DFT results

Task: estimate the EAM (force field) result for hcp Ru [P63/mmc] (+1.5% uniaxial strain along [0001]).
Answer: E_strained − E_unstrained 3.939 meV atom⁻¹ and stress along the uniaxial loading direction (positive for tension) 4.321 GPa

Q: What does GFN1-xTB (tight binding) give for TiSi3C4 [Amm2] (-2% biaxial strain in the (001) plane)?
A: The E_strained − E_unstrained is 8.320 meV atom⁻¹ and the ⟨σ∥⟩ (tension positive) is -5.959 GPa.

Task: estimate the DFT (PBEsol) result for NaZn₂GaO₄ [I4̄2m, #121] (ε_biax = +2% in the (110) plane, all other strains zero).
Answer: E_strained − E_unstrained 7.473 meV atom⁻¹ and ⟨σ∥⟩ (tension positive) 4.713 GPa

Q: What does vdW-DF2 give for chalcopyrite-type zinc silicon diphosphide (uniaxial strain ε = -1% along [110])?
A: The E_strained − E_unstrained is 0.843 meV atom⁻¹ and the stress along the uniaxial loading direction (positive for tension) is -1.277 GPa.

Q: What does DFT (PBEsol) give for ScInZnSe3 [Cmcm] (-1% biaxial strain in the (010) plane)?
A: The E_strained − E_unstrained is 1.317 meV atom⁻¹ and the ⟨σ∥⟩ (tension positive) is -0.913 GPa.

Q: What does PET-MAD-S 1.6 (machine-learned potential) give for ordered Sr₀.₅Ca₀.₅S [P4/mmm, #123] (biaxially strained by -1.5% in the (001) plane)?
A: The E_strained − E_unstrained is 5.189 meV atom⁻¹ and the ⟨σ∥⟩ (tension positive) is -2.258 GPa.

Task: estimate the DFT-LDA result for ordered Mg₀.₂Cd₀.₄Zn₀.₄O [R3m, #160] (biaxially strained by +2% in the (101̄0) plane).
Answer: E_strained − E_unstrained 5.333 meV atom⁻¹ and ⟨σ∥⟩ (tension positive) 3.273 GPa

Q: What does PET-OMat-S (machine-learned potential) give for RhPd₅ [P4/mmm, #123] (biaxially strained by -2% in the (100) plane)?
A: The E_strained − E_unstrained is 9.142 meV atom⁻¹ and the ⟨σ∥⟩ (tension positive) is -4.875 GPa.

Q: What does GFN1-xTB (tight binding) give for In₂AlP₂As [P3m1, #156] (biaxially strained by -4.5% in the (0001) plane)?
A: The E_strained − E_unstrained is 39.77 meV atom⁻¹ and the ⟨σ∥⟩ (tension positive) is -5.980 GPa.

Q: What does DFT (PBEsol) give for Sc2AlN3 [Immm] (+1.2% uniaxial strain along [010])?
A: The E_strained − E_unstrained is 1.329 meV atom⁻¹ and the stress along the uniaxial loading direction (positive for tension) is 3.571 GPa.

Task: estimate the SevenNet-l3i5+D3(BJ) (machine-learned potential) result for K₄InI₃Br₂ [C2/m, #12] (uniaxial strain ε = +2% along [010]).
Answer: E_strained − E_unstrained 1.555 meV atom⁻¹ and stress along the uniaxial loading direction (positive for tension) 0.602 GPa

Q: What does DFT (PBEsol) give for GeSi₂ [P3̄m1, #164] (biaxially strained by +0.5% in the (0001) plane)?
A: The E_strained − E_unstrained is 0.653 meV atom⁻¹ and the ⟨σ∥⟩ (tension positive) is 1.001 GPa.

Task: estimate the r²SCAN+SOC result for Si3Ge7 [R3m] (-1% biaxial strain in the (0001) plane).
Answer: E_strained − E_unstrained 2.762 meV atom⁻¹ and ⟨σ∥⟩ (tension positive) -2.055 GPa

Q: What does SevenNet-l3i5 (machine-learned potential) give for Hf₂S (dihafnium sulfide) [P6₃/mmc, #194] (uniaxial strain ε = +1.2% along [112̄0])?
A: The E_strained − E_unstrained is 1.064 meV atom⁻¹ and the stress along the uniaxial loading direction (positive for tension) is 1.457 GPa.

Task: estimate the r²SCAN+D4 result for α-elemental boron (biaxially strained by -1.2% in the (0001) plane).
Answer: E_strained − E_unstrained 3.873 meV atom⁻¹ and ⟨σ∥⟩ (tension positive) -7.424 GPa

Task: estimate the Stillinger-Weber (force field) result for Zn₃SSe₂ [I4̄m2, #119] (biaxially strained by +2.4% in the (001) plane).
Answer: E_strained − E_unstrained 7.523 meV atom⁻¹ and ⟨σ∥⟩ (tension positive) 2.285 GPa